HSE06 on r2SCAN+rVV10 geometries predicts that a Ga2S3 monolayer in the α-In2Se3 structural family (under +1% biaxial strain, relaxed from a polar initial structure, fourfold-coordinated metal at the bottom and sixfold-coordinated metal on top) (remark: not checked against measurements) has a valence band maximum at 0.32 of the way from Γ to M relative to the upper vacuum level of -7.567 eV and a conduction band edge at Γ with respect to the vacuum level above the slab of -4.888 eV. r2SCAN+rVV10 gives a parallel-stacked HfSe2 (top)/GaSe (bottom) bilayer in the AbbA BcA configuration (anion positions in capital letters, lowest plane first, strained to remove the lattice mismatch) (remark: not checked against measurements) an E_VBM(Γ) − E_vac (top side) of -5.918 eV, a VBM weight on layer 1 from the bottom of 0.00 %, a VBM weight on layer 2 from the bottom of 100 %, a M-valley conduction band edge Ec relative to the vacuum level on the upper side of -4.984 eV, a contribution of layer 1 from the bottom to the conduction band minimum of 1 % and a contribution of layer 2 from the bottom to the conduction band minimum of 99 %.